Computed values

At the PBEsol level, a film, in (110) orientation, of Ni2ZnGa (≈8 Å thick, Ga → In substitution at the outermost Ga sites) shows a density of states within about 0.2 eV of the Fermi level of 0.553 states/eV per atom.

At the r2SCAN level, a (11-20)-oriented VMoN2 surface (P63/mmc) (5.6 Å slab) shows a density of states within about 0.2 eV of the Fermi level of 0.781 states/eV per atom.

At the PBE level, the (11-20) surface of Li4Cu2AgAl (R-3m) (10.6 Å film) shows a density of states within about 0.2 eV of the Fermi level of 0.400 states/eV per atom.

At the PBEsol level, Pt2Ga3 (P-3m1) shows a density of states within about 0.2 eV of the Fermi level of 0.231 states/eV per atom.

At the PBEsol level, a (010)-oriented Pt2Mo-type VNi2 surface (7.0 Å slab) shows a density of states within about 0.2 eV of the Fermi level of 1.240 states/eV per atom.

According to PBEsol, AuCu2Sn (Ama2) has a density of states within about 0.2 eV of the Fermi level of 0.262 states/eV per atom.

At the PBEsol level, a (11-20)-oriented titanium surface (P6/mmm) (11.4 Å slab) shows a density of states within about 0.2 eV of the Fermi level of 1.506 states/eV per atom.

According to LDA, a film, in (110) orientation, of NiFe (≈9-Å-thick layer, film plane {100} in the underlying cubic frame, outermost Fe exchanged for Ru) (remark: doubtful) has a density of states within about 0.2 eV of the Fermi level of 1.655 states/eV per atom.

At the PBEsol level, a (010)-oriented ordered Ta0.5Nb0.5P surface (Pmm2) (14.9 Å slab) shows a density of states within about 0.2 eV of the Fermi level of 0.381 states/eV per atom.

According to r2SCAN, a (010)-oriented CuAl3 surface (C2/m) (8.4 Å slab) (remark: doubtful) has a density of states within about 0.2 eV of the Fermi level of 0.325 states/eV per atom.

According to PBEsol, a (110)-oriented YNbPd surface (I4mm) (4.6 Å slab) has a density of states within about 0.2 eV of the Fermi level of 1.125 states/eV per atom.

According to revPBE, a (10-10)-oriented hcp hafnium metal surface (P63/mmc) (5.5 Å slab) has a density of states within about 0.2 eV of the Fermi level of 1.461 states/eV per atom.